Computed values

r²SCAN predicts that CaYAuS3 (Cmcm) has a r2SCAN gap without SOC of 1.90 eV.